| Compound | System | Functional | Remark | Minimum bond length from adsorbed-species carbon to surface titanium [Å] | Minimum bond length from adsorbed-species carbon to surface aluminum [Å] | Intramolecular C–H bond length of the adsorbed species [Å] |
|---|---|---|---|---|---|---|
| CH on Al-terminated Al3Ti(110) with 10.7 N atoms per nm² preadsorbed | slab cell with a surface area of 1.4 nm² | rev-vdW-DF2 | the surface itself rearranges; the layer rearranges into a higher form than its reference, and a lower one may exist | 2.02 | 2.04 | 1.11 |